Calculated properties

Compound  Case  Functional  Remark  Result
gas-phase protolytic ligand exchange between WBr5 and HN(CH3)2 forming W(N(CH3)2)Br4 and HBr  -  transition-state theory with Eckart tunneling on r²SCAN-D4//ωB97X-D3(BJ)  the same calculation in ωB97M-V missed its lab check on rates; strong spin-orbit coupling is left out  log10(k∞/cm³ molecule⁻¹ s⁻¹) at 100 °C -17.8; log10(k∞/cm³ molecule⁻¹ s⁻¹) at 200 °C -17.2; log10(k∞/cm³ molecule⁻¹ s⁻¹) at 300 °C -16.8; log10(k∞/cm³ molecule⁻¹ s⁻¹) at 400 °C -16.5
protolytic elimination of HBr from BBrF2 + HF to form BF3 in the gas phase  -  transition-state theory with Eckart tunneling on PW6B95-D3(BJ)//ωB97X-D3(BJ)  the same calculation in ωB97M-V missed its lab check on rates  log10(k∞/cm³ molecule⁻¹ s⁻¹) at 100 °C -18.5; log10(k∞/cm³ molecule⁻¹ s⁻¹) at 200 °C -17.4; log10(k∞/cm³ molecule⁻¹ s⁻¹) at 300 °C -16.6; log10(k∞/cm³ molecule⁻¹ s⁻¹) at 400 °C -16.0
the gas-phase abstraction Co(EtCp)2 + CH3 → Co(cyclo[C(CH2CH2)CHCHCHCH])(EtCp) + CH4  -  transition-state theory with Eckart tunneling on PBE0-D3(BJ)//ωB97X-D3(BJ)  not checked against measurements  log10(k∞/cm³ molecule⁻¹ s⁻¹) at 100 °C -17.9; log10(k∞/cm³ molecule⁻¹ s⁻¹) at 200 °C -17.1; log10(k∞/cm³ molecule⁻¹ s⁻¹) at 300 °C -16.5; log10(k∞/cm³ molecule⁻¹ s⁻¹) at 400 °C -16.0
gas-phase formation of SnH4 and AlH2Cl from SnH3Cl and AlH3 via ligand exchange  -  transition-state theory with Eckart tunneling on r²SCAN-D4//ωB97X-D3(BJ)  not checked against measurements; overstated, as the saddle lies below the reactants  log10(k∞/cm³ molecule⁻¹ s⁻¹) at 100 °C -9.4; log10(k∞/cm³ molecule⁻¹ s⁻¹) at 200 °C -9.3; log10(k∞/cm³ molecule⁻¹ s⁻¹) at 300 °C -9.3; log10(k∞/cm³ molecule⁻¹ s⁻¹) at 400 °C -9.4
ligand exchange Ir(acac)(CO)2 + AlH(CH3)2 → IrH(CO)2 + Al(acac)(CH3)2 in the gas phase  acac: acetylacetonate  transition-state theory with Eckart tunneling on PBE0-D3(BJ)//ωB97X-D3(BJ)  not checked against measurements; a lower saddle may exist; overstated, as the saddle lies below the reactants  log10(k∞/cm³ molecule⁻¹ s⁻¹) at 100 °C -9.5; log10(k∞/cm³ molecule⁻¹ s⁻¹) at 200 °C -10.0; log10(k∞/cm³ molecule⁻¹ s⁻¹) at 300 °C -10.9; log10(k∞/cm³ molecule⁻¹ s⁻¹) at 400 °C -11.5
the gas-phase protolysis Ta(CH3)3ClF + HF → Ta(CH3)3F2 + HCl  -  transition-state theory with Eckart tunneling on PBE0-D3(BJ)//ωB97X-D3(BJ)  the same calculation in ωB97M-V missed its lab check on rates  log10(k∞/cm³ molecule⁻¹ s⁻¹) at 100 °C -16.8; log10(k∞/cm³ molecule⁻¹ s⁻¹) at 200 °C -16.1; log10(k∞/cm³ molecule⁻¹ s⁻¹) at 300 °C -15.6; log10(k∞/cm³ molecule⁻¹ s⁻¹) at 400 °C -15.2
protolytic elimination of HBr from BBr2F + HF to form BBrF2 in the gas phase  -  transition-state theory with Eckart tunneling on CCSD(T)//ωB97X-D3(BJ)  the same calculation in ωB97M-V missed its lab check on rates; its basis overbinds saddles with such heavy atoms, so the barrier is probably too low  log10(k∞/cm³ molecule⁻¹ s⁻¹) at 100 °C -20.9; log10(k∞/cm³ molecule⁻¹ s⁻¹) at 200 °C -19.2; log10(k∞/cm³ molecule⁻¹ s⁻¹) at 300 °C -18.1; log10(k∞/cm³ molecule⁻¹ s⁻¹) at 400 °C -17.3
protolytic elimination of HCl from MoCl3F + HF to form MoCl2F2 in the gas phase  -  transition-state theory with Eckart tunneling on PBE0-D3(BJ)//ωB97X-D3(BJ)  the same calculation in ωB97M-V missed its lab check on rates  log10(k∞/cm³ molecule⁻¹ s⁻¹) at 100 °C -19.3; log10(k∞/cm³ molecule⁻¹ s⁻¹) at 200 °C -18.0; log10(k∞/cm³ molecule⁻¹ s⁻¹) at 300 °C -17.1; log10(k∞/cm³ molecule⁻¹ s⁻¹) at 400 °C -16.4
gas-phase oxidative-addition pathway from Pt(CH3)2 + SiHCl3 to PtH(SiCl3)(CH3)2  -  transition-state theory with Eckart tunneling on r²SCAN-D4//ωB97X-D3(BJ)  the same calculation in ωB97M-V missed its lab check on rates; in ωB97M-V at 300 °C it's limited by collisions, so only an upper bound; overstated, as the saddle lies below the reactants; may be far slower at low pressure  log10(k∞/cm³ molecule⁻¹ s⁻¹) at 100 °C -9.6; log10(k∞/cm³ molecule⁻¹ s⁻¹) at 200 °C -9.6; log10(k∞/cm³ molecule⁻¹ s⁻¹) at 300 °C -9.5; log10(k∞/cm³ molecule⁻¹ s⁻¹) at 400 °C -9.5
the gas-phase protolysis Ga(C2H5)I2 + HI → GaI3 + C2H6  -  transition-state theory with Eckart tunneling on ωB97M-V//ωB97X-D3(BJ)  this method missed its lab check on rates  log10(k∞/cm³ molecule⁻¹ s⁻¹) at 100 °C -21.4; log10(k∞/cm³ molecule⁻¹ s⁻¹) at 200 °C -19.9; log10(k∞/cm³ molecule⁻¹ s⁻¹) at 300 °C -18.8; log10(k∞/cm³ molecule⁻¹ s⁻¹) at 400 °C -18.1
gas-phase reaction HfI4 + SiCl(OSiH3)3 → HfClI3 + SiI(OSiH3)3  second reactant: a molecular model of a chloride; surface modeled: silica  transition-state theory with Eckart tunneling on r²SCAN-D4//ωB97X-D3(BJ)  not checked against measurements; another of the model's groups binds in the highest saddle, which may lie too low  log10(k∞/cm³ molecule⁻¹ s⁻¹) at 100 °C -28.8; log10(k∞/cm³ molecule⁻¹ s⁻¹) at 200 °C -26.3; log10(k∞/cm³ molecule⁻¹ s⁻¹) at 300 °C -24.6; log10(k∞/cm³ molecule⁻¹ s⁻¹) at 400 °C -23.3
the gas-phase ligand exchange SiHF3 + SiH4 → SiH2F2 + SiH3F  -  transition-state theory with Eckart tunneling on PBE0-D3(BJ)//ωB97X-D3(BJ)  not checked against measurements  log10(k∞/cm³ molecule⁻¹ s⁻¹) at 100 °C -36.6; log10(k∞/cm³ molecule⁻¹ s⁻¹) at 200 °C -31.6; log10(k∞/cm³ molecule⁻¹ s⁻¹) at 300 °C -28.2; log10(k∞/cm³ molecule⁻¹ s⁻¹) at 400 °C -25.9
protolytic elimination of HBr from TaBr2F3 + HF to form TaBrF4 in the gas phase  -  transition-state theory with Eckart tunneling on PW6B95-D3(BJ)//ωB97X-D3(BJ)  the same calculation in ωB97M-V missed its lab check on rates; overstated, as the saddle lies below the reactants  log10(k∞/cm³ molecule⁻¹ s⁻¹) at 100 °C -13.0; log10(k∞/cm³ molecule⁻¹ s⁻¹) at 200 °C -13.0; log10(k∞/cm³ molecule⁻¹ s⁻¹) at 300 °C -13.0; log10(k∞/cm³ molecule⁻¹ s⁻¹) at 400 °C -13.0
protolytic elimination of HF from Nb(OH)2F3 + H2O to form Nb(OH)3F2 in the gas phase  -  transition-state theory with Eckart tunneling on r²SCAN-D4//ωB97X-D3(BJ)  the same calculation in ωB97M-V missed its lab check on rates; a lower saddle may exist  log10(k∞/cm³ molecule⁻¹ s⁻¹) at 100 °C -15.2; log10(k∞/cm³ molecule⁻¹ s⁻¹) at 200 °C -14.3; log10(k∞/cm³ molecule⁻¹ s⁻¹) at 300 °C -14.0; log10(k∞/cm³ molecule⁻¹ s⁻¹) at 400 °C -13.9
protolytic elimination of H2 from SiH2I2 + (CH3)2NNH2 to form SiHI2NHN(CH3)2 in the gas phase  -  transition-state theory with Eckart tunneling on ωB97M-V//ωB97X-D3(BJ)  this method missed its lab check on rates  log10(k∞/cm³ molecule⁻¹ s⁻¹) at 100 °C -34.1; log10(k∞/cm³ molecule⁻¹ s⁻¹) at 200 °C -30.4; log10(k∞/cm³ molecule⁻¹ s⁻¹) at 300 °C -27.9; log10(k∞/cm³ molecule⁻¹ s⁻¹) at 400 °C -26.1
gas-phase ligand exchange between Co(acac)2 and SiCl4 yielding Co(acac)Cl and SiCl3OC(CH3)(CHC(CH3)(O))  acac: acetylacetonate  transition-state theory with Eckart tunneling on ωB97M-V//ωB97X-D3(BJ)  not checked against measurements  log10(k∞/cm³ molecule⁻¹ s⁻¹) at 100 °C -18.8; log10(k∞/cm³ molecule⁻¹ s⁻¹) at 200 °C -18.1; log10(k∞/cm³ molecule⁻¹ s⁻¹) at 300 °C -17.5; log10(k∞/cm³ molecule⁻¹ s⁻¹) at 400 °C -17.1
gas-phase formation of SiH2(OCH3)2 and BH2OCH3 from SiH(OCH3)3 and BH3 via ligand exchange  -  transition-state theory with Eckart tunneling on ωB97M-V//ωB97X-D3(BJ)  not checked against measurements; overstated, as the saddle lies below the reactants  log10(k∞/cm³ molecule⁻¹ s⁻¹) at 100 °C -14.9; log10(k∞/cm³ molecule⁻¹ s⁻¹) at 200 °C -14.8; log10(k∞/cm³ molecule⁻¹ s⁻¹) at 300 °C -14.7; log10(k∞/cm³ molecule⁻¹ s⁻¹) at 400 °C -14.6
protolytic elimination of HCl from Nb(CH3O)2Cl3 + CH3OH to form Nb(CH3O)3Cl2 in the gas phase  -  transition-state theory with Eckart tunneling on PBE0-D3(BJ)//ωB97X-D3(BJ)  the same calculation in ωB97M-V missed its lab check on rates  log10(k∞/cm³ molecule⁻¹ s⁻¹) at 100 °C -14.9; log10(k∞/cm³ molecule⁻¹ s⁻¹) at 200 °C -14.8; log10(k∞/cm³ molecule⁻¹ s⁻¹) at 300 °C -14.7; log10(k∞/cm³ molecule⁻¹ s⁻¹) at 400 °C -14.6
protolytic elimination of HCl from Nb(NH2)Cl4 + NH3 to form Nb(NH2)2Cl3 in the gas phase  -  transition-state theory with Eckart tunneling on PW6B95-D3(BJ)//ωB97X-D3(BJ)  the same calculation in ωB97M-V missed its lab check on rates; a lower saddle may exist  log10(k∞/cm³ molecule⁻¹ s⁻¹) at 100 °C -21.4; log10(k∞/cm³ molecule⁻¹ s⁻¹) at 200 °C -19.7; log10(k∞/cm³ molecule⁻¹ s⁻¹) at 300 °C -18.5; log10(k∞/cm³ molecule⁻¹ s⁻¹) at 400 °C -17.7
the gas-phase abstraction TaH3Cp2 + CH3 → TaH2Cp2 + CH4  -  transition-state theory with Eckart tunneling on PBE0-D3(BJ)//ωB97X-D3(BJ)  not checked against measurements; strong spin-orbit coupling is left out  log10(k∞/cm³ molecule⁻¹ s⁻¹) at 100 °C -12.9; log10(k∞/cm³ molecule⁻¹ s⁻¹) at 200 °C -12.8; log10(k∞/cm³ molecule⁻¹ s⁻¹) at 300 °C -12.8; log10(k∞/cm³ molecule⁻¹ s⁻¹) at 400 °C -12.7
protolytic elimination of HF from RhF6 + CH3CH2OH to form Rh(CH3CH2O)F5 in the gas phase  -  transition-state theory with Eckart tunneling on PBE0-D3(BJ)//ωB97X-D3(BJ)  the same calculation in ωB97M-V missed its lab check on rates; in ωB97M-V at 300 °C it's limited by collisions, so only an upper bound; needs a change of spin, so may be far slower; overstated, as the saddle lies below the reactants  log10 of the high-pressure-limit rate constant (cm³ molecule⁻¹ s⁻¹) at 100 °C on the quartet surface -9.5; log10 of the high-pressure-limit rate constant (cm³ molecule⁻¹ s⁻¹) at 200 °C on the quartet surface -9.7; log10 of the high-pressure-limit rate constant (cm³ molecule⁻¹ s⁻¹) at 300 °C on the quartet surface -10.0; log10 of the high-pressure-limit rate constant (cm³ molecule⁻¹ s⁻¹) at 400 °C on the quartet surface -10.3
the gas-phase oxidative addition CuCl + GeH4 → CuH(GeH3)Cl  -  transition-state theory with Eckart tunneling on PW6B95-D3(BJ)//ωB97X-D3(BJ)  the same calculation in ωB97M-V missed its lab check on rates; needs a change of spin, so may be far slower; may be far slower at low pressure; a path in another spin may be far faster  log10 k_HPL (triplet pathway, T = 100 °C, k in cm³/molecule/s) -44.0; log10 k_HPL (triplet pathway, T = 200 °C, k in cm³/molecule/s) -37.0; log10 k_HPL (triplet pathway, T = 300 °C, k in cm³/molecule/s) -32.3; log10 k_HPL (triplet pathway, T = 400 °C, k in cm³/molecule/s) -29.0
the gas-phase protolysis Ru(MeCp)2 + HI → Ru(MeCp)I + MeCpH  MeCpH: 1-methylcyclopentadiene  transition-state theory with Eckart tunneling on r²SCAN-D4//ωB97X-D3(BJ)  the same calculation in ωB97M-V missed its lab check on rates  log10(k∞/cm³ molecule⁻¹ s⁻¹) at 100 °C -28.4; log10(k∞/cm³ molecule⁻¹ s⁻¹) at 200 °C -23.8; log10(k∞/cm³ molecule⁻¹ s⁻¹) at 300 °C -21.5; log10(k∞/cm³ molecule⁻¹ s⁻¹) at 400 °C -20.3
protolytic elimination of HCl from VOCl3 + H2O2 to form VO(OOH)Cl2 in the gas phase  -  transition-state theory with Eckart tunneling on ωB97M-V//ωB97X-D3(BJ)  this method missed its lab check on rates  log10(k∞/cm³ molecule⁻¹ s⁻¹) at 100 °C -21.3; log10(k∞/cm³ molecule⁻¹ s⁻¹) at 200 °C -19.8; log10(k∞/cm³ molecule⁻¹ s⁻¹) at 300 °C -18.8; log10(k∞/cm³ molecule⁻¹ s⁻¹) at 400 °C -18.1